First-principles data

r2SCAN+rVV10 gives a surface Ta atom (bonded to 10 Ta, and to O of the adsorbate; level with the adsorbate-free surface's top heavy atom; one of 5 alike) beside reacted O3 (split into 3 × O (on Ta)) on clean Ta(110) (0.81 nm⁻² coverage) (remark: other products may be lower) a length of the shortest tantalum–tantalum bond of 2.81 Å, a Ta-Ta bond length (max) of 3.31 Å and a Ta–O bond length to the adsorbate of 2.01 Å.